* a-SiO₂ slab with 4.1 surface OH per nm², tetrakis(dimethylamido)hafnium adsorbed on a full inhibitor layer of 1,3-dimethylimidazol-2-ylidene (bound by IMe + H* → C5H9N2*; 0.7 per nm²), 1.45 nm² supercell: transition-state theory on r2SCAN+rVV10 (remark: not checked against measurements; one patch of a glass that a learned potential made; the slab has a lower form; with estimated vibrations) Arrhenius activation energy of molecular desorption (250 °C) 1.30 eV, log10 of the prefactor of molecular desorption in s⁻¹ (250 °C) 22.3, log10 of the rate constant of molecular desorption in s⁻¹ (150 °C) 6.8, log10 of the rate constant of molecular desorption in s⁻¹ (250 °C) 9.8, log10 of the rate constant of molecular desorption in s⁻¹ (350 °C) 11.8